Simulation summary

LaAuSTe [R-3m]
functional: HSE12s
remark: doubtful
calculated smallest direct gap: 0.339 eV

Ni$_{2}$InSn$_{2}$ [Pmmn], (100) facet, film thickness 8.8 Å
functional: PBEsol
calculated band gap: 0.00 eV

VPtGa [I4mm], (110) facet, film thickness 5.9 Å
functional: MACE-MPA-0 (machine-learned potential)
surface energy: 1.54 J/m²

SrMgIn2Al [I-4m2], neutral Sr-on-In antisite, 25-atom cell, from the pure elements
functional: PET-OMat-S (machine-learned potential)
formation energy: 2.10 eV

Fe$_{3}$Pt$_{4}$Cu [P4/mmm], chromium at the iron position (site 1 of 2), dopant: Cr, 16.7%
functional: PBEsol
remark: doubtful
density of states within about 0.4 eV of the Fermi level: 0.752 states/eV per atom
spin polarisation near the Fermi level: -36.46 %
net spin moment of the cell: 14.18 μB
largest spin moment on one atom: 2.972 μB

MnNiN$_{2}$ [I$\bar{4}$2d]
functional: r²SCAN+rVV10
density of states within about 0.4 eV of the Fermi level: 0.679 states/eV per atom

MgAg$_{2}$TiS$_{4}$ [I$\bar{4}$]
functional: PET-OMAD-S (machine-learned potential)
elastic constant C44: 17.30 GPa
Poisson's ratio (Hill average): 0.396
longitudinal speed of sound in a polycrystal: 4.574 km/s
transverse speed of sound in a polycrystal: 1.902 km/s
elastic Debye temperature: 228.8 K

Rh$_{5}$Pt$_{7}$ [C2/m], palladium at the platinum position (next to 6 Pt and 6 Rh), on 1 of 21 sublattice sites
functional: r²SCAN+SOC
remark: doubtful: it includes the strain energy of another functional's geometry
substitution energy: 0.12 eV